DFT results

According to r2SCAN+U+rVV10, H3OFeAs2F13 (space group Pnma) has a largest local moment of 3.36 μB, a Js of 0.00 T and an energy of the lowest non-ferromagnetic order relative to the ferromagnetic state of -20 meV per magnetic atom.